| formula | symmetry | case | theory | result |
|---|---|---|---|---|
| Ti2Ni-type Hf2Rh | - | neutral Hf antisite on the Rh site (HfRh), supercell of 24 atoms | MS-B86bl | density of states within about 0.4 eV of the Fermi level 0.849 states/eV per atom |
| TiNb2Ru3(11-20) surface | No. 164 | d_slab = 6.6 Å | HSE12 | calculated band gap 0.00 eV |